Simulation summary

We ran LAK on r2SCAN geometries on Zr-doped GaN (P63mc, 2.78% of Ga sites substituted, 1.2×10²¹ cm⁻³) (periodic dopants in charge state q = 0, undoped lattice parameters from r2SCAN, w/o SOC) (remark: not checked against measurements) and found that its mean energy of the second-lowest Zr d level in the conduction band (above the valence band edge) is 4.92 eV, its bottom of the second-lowest Zr d level in the conduction band (above the valence band edge) is 4.68 eV, its top of the second-lowest Zr d level in the conduction band (above the valence band edge) is 5.26 eV, its filling of the second-lowest Zr d level in the conduction band is 0.0 % and its share on Zr of the second-lowest Zr d level in the conduction band is 38 %.